Calculated properties

Formula & Symmetry & Functional & Bulk modulus B$_{0}$ [GPa] \\
\hline
Ba4Pd4Li3CdZn4 & R3m & PET-OMat-S (machine-learned potential) & 35 \\